DFT results

## ZnCdO$_2$ (space group Pna2$_1$, No. 33), (010) face, film 6.9 angstroms in thickness
hybrid DFT (HSE06) results
surface energy: 0.89 J m-2

## Sn3GeO8 (space group Immm), (001) surface, 10.0 Å film
rigid-ion Morse (force field) results
surface energy: 1.86 J m-2

## BiAg$_2$BaAs (space group P4/nmm, No. 129), (100) face, film 9.4 angstroms in thickness
HSEsol results
remark: doubtful: it includes the strain energy of another functional's geometry
surface energy: 0.66 J m-2

## RhMoTaTi (space group F$\bar{4}$3m, No. 216), (110) face, film 4.4 angstroms in thickness
optB88-vdW results
remark: doubtful: it includes the strain energy of another functional's geometry
surface energy: 2.55 J m-2

## Ag$_2$AuSiSe$_4$ (space group I$\bar{4}$2m, No. 121), (100) face, film 8.7 angstroms in thickness
PET-MAD-S 1.6 (machine-learned potential) results
surface energy: 0.27 J m-2

## AgYCaS$_3$ (space group P2$_1$/m, No. 11), (100) face, film 14.6 angstroms in thickness
HISS results
remark: doubtful: it includes the strain energy of another functional's geometry
surface energy: 0.90 J m-2

## AuSrAs (space group P$\bar{6}$m2, No. 187), (11$\bar{2}$0) face, film 4.4 angstroms in thickness
DFT-PBEsol results
surface energy: 0.86 J m-2

## Rh3In (space group I4/mmm), (100) surface, 7.9 Å film
r2SCAN+SOC results
surface energy: 1.97 J m-2

## Ti8In (space group I4/mmm), (001) surface, 3.9 Å film
SG4 results
remark: doubtful: it includes the strain energy of another functional's geometry
surface energy: 1.77 J m-2

## YCuSb2 (space group P4/nmm), (100) surface, 10.6 Å film
MACE-MPA-0 (machine-learned potential) results
surface energy: 0.70 J m-2

## TaY$_4$N$_5$ (space group I4, No. 79), (110) face, film 21.1 angstroms in thickness
DFT-PBEsol results
surface energy: 1.90 J m-2

## Bi$_2$SnMg (space group I$\bar{4}$2d, No. 122), (110) face, film 11.9 angstroms in thickness
DFT-PBEsol results
surface energy: 0.39 J m-2

## CaAl2Te4 (space group I422), (100) surface, 12.0 Å film
PET-MAD-S 1.6 (machine-learned potential) results
surface energy: 0.14 J m-2

## AlAgO$_2$ (space group Pna2$_1$, No. 33), (100) face, film 8.0 angstroms in thickness
hybrid DFT (HSE06) results
surface energy: 1.11 J m-2

## Cr$_7$V (space group I4/mmm, No. 139), (100) face, film 4.0 angstroms in thickness
DFT-PBEsol results
surface energy: 3.43 J m-2

## CoPd2Ni (space group R3m), (11-20) surface, 5.3 Å film
DFT-PBEsol results
surface energy: 2.09 J m-2